{"formula": "polar o-phase (Pca21) Hf0.5Zr0.5O2 (011) film with 8 layers of metal ions and vacuum on both sides", "case": "polar axis c, Hf and Zr in alternate planes, at -1.5% biaxial strain, bare, faces named by its polarization as cut", "xc": "r2SCAN+rVV10", "remark": "not checked against measurements; the film left that phase as it relaxed, and what it became depends on the search", "mean Bader charge of the cations in cation layer 1 from the face the polarization points toward [e]": 2.61, "mean Bader charge of the cations in cation layer 2 from the face the polarization points toward [e]": 2.64, "mean Bader charge of the cations in cation layer 3 from the face the polarization points toward [e]": 2.65, "mean Bader charge of the cations in cation layer 4 from the face the polarization points toward [e]": 2.66, "mean Bader charge of the cations in cation layer 5 from the face the polarization points toward [e]": 2.66, "mean Bader charge of the cations in cation layer 6 from the face the polarization points toward [e]": 2.65}
{"formula": "free-standing (010) slab of monoclinic (P21/c) ZrO2 with 6 cation layers", "case": "added O coverage of 2 per 27 Å² on each face, bound as peroxide", "xc": "r2SCAN+rVV10", "remark": "not checked against measurements", "layer-averaged cation Bader charge (cation layer 1 from the surface, mean of top and bottom) [e]": 2.64, "layer-averaged cation Bader charge (cation layer 2 from the surface, mean of top and bottom) [e]": 2.67, "layer-averaged cation Bader charge (cation layer 3 from the surface, mean of top and bottom) [e]": 2.67}